First-principles data

compound, case, method, result
MgO, "Sc_Mg-V_Mg pair, charge +2, spin 3/2, about C2v symmetry, nucleus: Mg with 6 O at 2.01 to 2.24 Å, 2.24 Å from the atom with the most spin, mean of 2 alike", DD-PBE0 on HSE06 geometries, ²⁵Mg quadrupolar coupling constant C_Q 6.46 MHz; spin density integrated over the atom's Voronoi cell 0.009 electrons
AlN, "Mg_Al-Mg_Al pair, charge +1, spin 3/2, about C1 symmetry, nucleus: Mg with 4 N at 1.97 to 2.12 Å, part of the defect, 2.09 Å from the atom with the most spin", HSE06, ²⁵Mg quadrupolar coupling constant C_Q -17.6 MHz; η_Q 0.34; spin density integrated over the atom's Voronoi cell 0.045 electrons; PAW-sphere s spin population of the atom -0.008 electrons; l = 1 component of the spin population in the atom's PAW sphere 0.018 electrons; integrated d spin density inside the atomic PAW sphere 0.011 electrons